monoclinic HfO2, substitutional Lu impurity at the Hf site adjacent to Cu in an interstitial position, most stable geometry for each charge state
functional: HSE06
remark: not checked against measurements
algebraically smallest eigenvalue of P_ij, the elastic dipole tensor, in the 0 charge state (positive if the crystal expands): 10.8 eV
intermediate principal elastic dipole component, charge 0 (sign convention: positive = expansive): 14.7 eV
maximum eigenvalue of the elastic dipole tensor P_ij for q = 0 (positive = expansive): 18.1 eV

diamond (C), substitutional As atom adjacent to a native C interstitial, most stable geometry for each charge state
functional: DD-r2SCAN
remark: the spin is unsure
lowest eigenvalue of the elastic dipole tensor in charge state +1, with the Fermi level at the VBM (positive for lattice expansion): 43.4 eV
intermediate principal value of the force dipole tensor (elastic dipole, positive for dilation of the crystal) in the +1 charge state, E_F at the valence band top: 48.8 eV
largest principal elastic dipole component, q = +1, Fermi level referenced to and set at the VBM (positive sign for lattice dilation): 94.6 eV

zinc-blende GaP, substitutional S impurity at the P site adjacent to a vacancy on the Ga sublattice, most stable geometry for each charge state
functional: DD-r2SCAN
remark: the spin is unsure; not checked against measurements
algebraically smallest eigenvalue of P_ij, the elastic dipole tensor, in the 0 charge state (positive if the crystal expands): -7.0 eV
intermediate principal elastic dipole component, charge 0 (sign convention: positive = expansive): -7.0 eV
maximum eigenvalue of the elastic dipole tensor P_ij for q = 0 (positive = expansive): 1.1 eV

CuAu-type In0.5Ga0.5As, substitutional Be impurity at the Ga site, ordered phase of the alloy, minimum-energy defect configuration at each q
functional: HSE06
remark: not checked against measurements
lowest eigenvalue of the elastic dipole tensor in charge state -1, with the Fermi level at the VBM (positive for lattice expansion): -6.7 eV
intermediate principal value of the force dipole tensor (elastic dipole, positive for dilation of the crystal) in the -1 charge state, E_F at the valence band top: -6.7 eV
largest principal elastic dipole component, q = -1, Fermi level referenced to and set at the VBM (positive sign for lattice dilation): -4.0 eV

w-AlN, substitutional Ga impurity at the Al site adjacent to a native N interstitial, most stable geometry for each charge state
functional: HSE06
remark: not checked against measurements
lowest eigenvalue of the elastic dipole tensor in charge state +3, with the Fermi level at the VBM (positive for lattice expansion): 13.1 eV
intermediate principal value of the force dipole tensor (elastic dipole, positive for dilation of the crystal) in the +3 charge state, E_F at the valence band top: 13.9 eV
largest principal elastic dipole component, q = +3, Fermi level referenced to and set at the VBM (positive sign for lattice dilation): 36.4 eV

Si2N2O (space group Cmc21), substitutional B impurity at the Si site adjacent to a vacancy on the O sublattice, most stable geometry for each charge state
functional: DD-r2SCAN
remark: not checked against measurements
lowest eigenvalue of the elastic dipole tensor in charge state -1, with the Fermi level at the VBM (positive for lattice expansion): -5.9 eV
intermediate principal value of the force dipole tensor (elastic dipole, positive for dilation of the crystal) in the -1 charge state, E_F at the valence band top: -4.5 eV
largest principal elastic dipole component, q = -1, Fermi level referenced to and set at the VBM (positive sign for lattice dilation): 3.4 eV

ordered Hf0.5Zr0.5O2 (space group Pc), substitutional W impurity at the Hf site adjacent to a vacancy on the O sublattice, ordered phase of the alloy, minimum-energy defect configuration at each q
functional: r2SCAN
remark: the spin is unsure; not checked against measurements
lowest eigenvalue of the elastic dipole tensor in charge state +2, with the Fermi level at the VBM (positive for lattice expansion): -12.7 eV
intermediate principal value of the force dipole tensor (elastic dipole, positive for dilation of the crystal) in the +2 charge state, E_F at the valence band top: -9.5 eV
largest principal elastic dipole component, q = +2, Fermi level referenced to and set at the VBM (positive sign for lattice dilation): 0.4 eV

rutile SnO2, substitutional F impurity at the O site adjacent to a substitutional In impurity at the Sn site, most stable geometry for each charge state
functional: HSEsol
remark: the supercell may bias an open shell's anisotropy; not checked against measurements
lowest eigenvalue of the elastic dipole tensor in charge state +1, with the Fermi level at the VBM (positive for lattice expansion): -1.9 eV
intermediate principal value of the force dipole tensor (elastic dipole, positive for dilation of the crystal) in the +1 charge state, E_F at the valence band top: 9.2 eV
largest principal elastic dipole component, q = +1, Fermi level referenced to and set at the VBM (positive sign for lattice dilation): 15.3 eV

sapphire (Al2O3), substitutional Zn impurity at the Al site adjacent to H in an interstitial position, most stable geometry for each charge state
functional: r2SCAN
remark: the supercell may bias an open shell's anisotropy; not checked against measurements
lowest eigenvalue of the elastic dipole tensor in charge state +2, with the Fermi level at the VBM (positive for lattice expansion): 10.9 eV
intermediate principal value of the force dipole tensor (elastic dipole, positive for dilation of the crystal) in the +2 charge state, E_F at the valence band top: 14.0 eV
largest principal elastic dipole component, q = +2, Fermi level referenced to and set at the VBM (positive sign for lattice dilation): 24.8 eV

C-type Sc2O3, As in an interstitial position, ground-state configuration along the migration path
functional: HSE06
remark: not checked against measurements
lowest eigenvalue of the elastic dipole tensor in charge state -1, with the Fermi level at the VBM (positive for lattice expansion): 16.9 eV
intermediate principal value of the force dipole tensor (elastic dipole, positive for dilation of the crystal) in the -1 charge state, E_F at the valence band top: 20.2 eV
largest principal elastic dipole component, q = -1, Fermi level referenced to and set at the VBM (positive sign for lattice dilation): 33.7 eV

diamond-cubic Ge (space group Fd-3m), Ga on Ge's site next to a vacancy of Ge, in its lowest form at each charge
functional: HSE06
algebraically smallest eigenvalue of P_ij, the elastic dipole tensor, in the 0 charge state (positive if the crystal expands): -10.0 eV
intermediate principal elastic dipole component, charge 0 (sign convention: positive = expansive): -4.4 eV
maximum eigenvalue of the elastic dipole tensor P_ij for q = 0 (positive = expansive): -1.0 eV

B1 MgO, substitutional Ti impurity at the Mg site adjacent to H in an interstitial position, most stable geometry for each charge state
functional: r2SCAN
remark: the supercell may bias an open shell's anisotropy; not checked against measurements
algebraically smallest eigenvalue of P_ij, the elastic dipole tensor, in the 0 charge state (positive if the crystal expands): 6.5 eV
intermediate principal elastic dipole component, charge 0 (sign convention: positive = expansive): 8.2 eV
maximum eigenvalue of the elastic dipole tensor P_ij for q = 0 (positive = expansive): 10.3 eV

wurtzite ZnO (space group P63mc), substitutional Ag impurity at the Zn site adjacent to a vacancy on the O sublattice, most stable geometry for each charge state
functional: HSE06
remark: not checked against measurements
lowest eigenvalue of the elastic dipole tensor in charge state -1, with the Fermi level at the VBM (positive for lattice expansion): -3.7 eV
intermediate principal value of the force dipole tensor (elastic dipole, positive for dilation of the crystal) in the -1 charge state, E_F at the valence band top: -3.3 eV
largest principal elastic dipole component, q = -1, Fermi level referenced to and set at the VBM (positive sign for lattice dilation): -1.5 eV

argutite (GeO2), substitutional Ga impurity at the Ge site adjacent to a substitutional Si impurity at the Ge site, most stable geometry for each charge state
functional: HSE06
remark: not checked against measurements
lowest eigenvalue of the elastic dipole tensor in charge state -1, with the Fermi level at the VBM (positive for lattice expansion): -4.5 eV
intermediate principal value of the force dipole tensor (elastic dipole, positive for dilation of the crystal) in the -1 charge state, E_F at the valence band top: -3.8 eV
largest principal elastic dipole component, q = -1, Fermi level referenced to and set at the VBM (positive sign for lattice dilation): 0.1 eV

wurtzite GaN, substitutional Mn impurity at the Ga site adjacent to a native N interstitial, most stable geometry for each charge state
functional: HSE06
remark: not checked against measurements
algebraically smallest eigenvalue of P_ij, the elastic dipole tensor, in the 0 charge state (positive if the crystal expands): 11.0 eV
intermediate principal elastic dipole component, charge 0 (sign convention: positive = expansive): 11.6 eV
maximum eigenvalue of the elastic dipole tensor P_ij for q = 0 (positive = expansive): 22.1 eV

3C-SiC (space group F-43m), substitutional N impurity at the C site adjacent to a vacancy on the Si sublattice, most stable geometry for each charge state
functional: HSE06
remark: the spin is unsure; not checked against measurements
lowest eigenvalue of the elastic dipole tensor in charge state +1, with the Fermi level at the VBM (positive for lattice expansion): -3.2 eV
intermediate principal value of the force dipole tensor (elastic dipole, positive for dilation of the crystal) in the +1 charge state, E_F at the valence band top: -2.1 eV
largest principal elastic dipole component, q = +1, Fermi level referenced to and set at the VBM (positive sign for lattice dilation): 8.4 eV

diamond cubic Si (space group Fd-3m), substitutional Pd atom adjacent to H in an interstitial position, most stable geometry for each charge state
functional: HSE06
algebraically smallest eigenvalue of P_ij, the elastic dipole tensor, in the 0 charge state (positive if the crystal expands): -7.6 eV
intermediate principal elastic dipole component, charge 0 (sign convention: positive = expansive): 1.0 eV
maximum eigenvalue of the elastic dipole tensor P_ij for q = 0 (positive = expansive): 8.6 eV

anatase TiO2 (space group I41/amd), Br in an interstitial position, ground-state configuration along the migration path
functional: HSE06
remark: not checked against measurements
lowest eigenvalue of the elastic dipole tensor in charge state -1, with the Fermi level at the VBM (positive for lattice expansion): 13.3 eV
intermediate principal value of the force dipole tensor (elastic dipole, positive for dilation of the crystal) in the -1 charge state, E_F at the valence band top: 28.7 eV
largest principal elastic dipole component, q = -1, Fermi level referenced to and set at the VBM (positive sign for lattice dilation): 30.5 eV

quartz (SiO2) (space group P3221), substitutional Al impurity at the Si site adjacent to F in an interstitial position, most stable geometry for each charge state
functional: HSEsol
remark: the supercell may bias an open shell's anisotropy; not checked against measurements
lowest eigenvalue of the elastic dipole tensor in charge state -1, with the Fermi level at the VBM (positive for lattice expansion): 4.5 eV
intermediate principal value of the force dipole tensor (elastic dipole, positive for dilation of the crystal) in the -1 charge state, E_F at the valence band top: 7.8 eV
largest principal elastic dipole component, q = -1, Fermi level referenced to and set at the VBM (positive sign for lattice dilation): 10.3 eV

cubic Y2O3, substitutional Al impurity at the Y site adjacent to a native O interstitial, most stable geometry for each charge state
functional: HSE06
remark: not checked against measurements
lowest eigenvalue of the elastic dipole tensor in charge state -2, with the Fermi level at the VBM (positive for lattice expansion): 0.6 eV
intermediate principal value of the force dipole tensor (elastic dipole, positive for dilation of the crystal) in the -2 charge state, E_F at the valence band top: 2.7 eV
largest principal elastic dipole component, q = -2, Fermi level referenced to and set at the VBM (positive sign for lattice dilation): 16.1 eV

monoclinic ZrO2 (space group P21/c), substitutional Ca impurity at the Zr site adjacent to a substitutional Ge impurity at the Zr site, most stable geometry for each charge state
functional: HSE06
remark: not checked against measurements
lowest eigenvalue of the elastic dipole tensor in charge state -2, with the Fermi level at the VBM (positive for lattice expansion): -4.8 eV
intermediate principal value of the force dipole tensor (elastic dipole, positive for dilation of the crystal) in the -2 charge state, E_F at the valence band top: 2.3 eV
largest principal elastic dipole component, q = -2, Fermi level referenced to and set at the VBM (positive sign for lattice dilation): 14.4 eV

ZB InP, substitutional O impurity at the P site adjacent to a substitutional Si impurity at the In site, most stable geometry for each charge state
functional: DD-r2SCAN
lowest eigenvalue of the elastic dipole tensor in charge state +2, with the Fermi level at the VBM (positive for lattice expansion): -11.1 eV
intermediate principal value of the force dipole tensor (elastic dipole, positive for dilation of the crystal) in the +2 charge state, E_F at the valence band top: -3.4 eV
largest principal elastic dipole component, q = +2, Fermi level referenced to and set at the VBM (positive sign for lattice dilation): -1.6 eV

zinc-blende GaAs, substitutional Si impurity at the Ga site adjacent to H in an interstitial position, most stable geometry for each charge state
functional: HSE06
remark: the pair may not be bound
lowest eigenvalue of the elastic dipole tensor in charge state +2, with the Fermi level at the VBM (positive for lattice expansion): 3.8 eV
intermediate principal value of the force dipole tensor (elastic dipole, positive for dilation of the crystal) in the +2 charge state, E_F at the valence band top: 4.0 eV
largest principal elastic dipole component, q = +2, Fermi level referenced to and set at the VBM (positive sign for lattice dilation): 8.1 eV

beta-Si3N4, substitutional C impurity at the N site adjacent to a substitutional C impurity at the Si site, most stable geometry for each charge state
functional: r2SCAN
remark: the supercell may bias an open shell's anisotropy; not checked against measurements
algebraically smallest eigenvalue of P_ij, the elastic dipole tensor, in the 0 charge state (positive if the crystal expands): -17.2 eV
intermediate principal elastic dipole component, charge 0 (sign convention: positive = expansive): -10.4 eV
maximum eigenvalue of the elastic dipole tensor P_ij for q = 0 (positive = expansive): -7.2 eV

cubic TaC, F in an interstitial position, ground-state configuration along the migration path
functional: r2SCAN
remark: not checked against measurements
minimum principal component of the elastic dipole tensor (positive = expansive): 16.1 eV
second-largest principal component of the elastic dipole tensor (positive if the defect expands the lattice): 29.2 eV
largest principal value of the elastic dipole tensor (positive for lattice expansion): 38.0 eV

CaF2 (space group Fm-3m), Na on Ca's site next to interstitial H, in its lowest form at each charge
functional: r2SCAN
remark: the supercell may bias an open shell's anisotropy; not checked against measurements
lowest eigenvalue of the elastic dipole tensor in charge state +1, with the Fermi level at the VBM (positive for lattice expansion): -2.4 eV
intermediate principal value of the force dipole tensor (elastic dipole, positive for dilation of the crystal) in the +1 charge state, E_F at the valence band top: 4.5 eV
largest principal elastic dipole component, q = +1, Fermi level referenced to and set at the VBM (positive sign for lattice dilation): 8.3 eV

hexagonal La2O3, substitutional Si impurity at the La site adjacent to a substitutional Zr impurity at the La site, most stable geometry for each charge state
functional: r2SCAN
remark: not checked against measurements
lowest eigenvalue of the elastic dipole tensor in charge state +2, with the Fermi level at the VBM (positive for lattice expansion): -23.2 eV
intermediate principal value of the force dipole tensor (elastic dipole, positive for dilation of the crystal) in the +2 charge state, E_F at the valence band top: -19.5 eV
largest principal elastic dipole component, q = +2, Fermi level referenced to and set at the VBM (positive sign for lattice dilation): 4.3 eV